Simulation summary

[MS0] tetragonal ordered In0.2Al0.8P0.4As0.6 (space group I-4m2, #119), Cd-for-In substitution, 1/5 substitution (remark: doubtful): net spin moment of the cell = 0.937 μB